Calculated properties

When W2MoSi [P42/mmc] (on the lattice of V2MoSi) is calculated with DFT-HSE06, the computed band gap is 0.0 eV.
When Ba₃SSe₂ [Immm, orthorhombic] is calculated with HISS, the computed band gap is 3.2 eV.
We ran DFT-HSE06 on HfRb₂Cl₄Br₂ [I4/mmm, tetragonal] and found that its computed band gap is 4.9 eV.
We ran DFT-r2SCAN on akimotoite (MgSiO₃) [R3̄, rhombohedral] and found that its computed band gap is 7.0 eV. In experiments on MgSiO3 (enstatite, Pbca), the band gap is 8.8 eV (300 K, normal-incidence specular reflectance).
We ran PBEsol+DMFT on CdRuCaH₆ [Cm, monoclinic] and found that its computed band gap is 2.9 eV.
When InNb₄C₂Se [P6̄m2, hexagonal] is calculated with DFT-HSE06, the computed band gap is 0.0 eV.
We ran QSGW on SnRhTa [F4̄3m, cubic] and found that its computed band gap is 1.5 eV.
We ran DFT-HSE06 on GeSi₂ [Imma, orthorhombic] (-0.5% axial strain in the [010] direction) and found that its computed band gap is 1.0 eV.